First-principles data

With HSE06-D3(BJ)//r²SCAN+rVV10, we obtain for the etch step (*O)3Zr(OH) + HF(g) + H2O(g) → (*O)3ZrF + H2O(g) + H2O(g) (HF replacing OH, with H2O as the proton's relay; Zr in place of the reacting Si atom) on single-silanol-terminated (101) surface of α-cristobalite SiO2 with a hydroxyl density of 4.9 nm⁻² (periodic slab with a lateral area of 1.63 nm²) (remark: not checked against measurements; a lower adsorbed state, with the proton already passed, may exist) a simultaneous adsorption energy of both reactant molecules (below zero when bound) of -1.23 eV.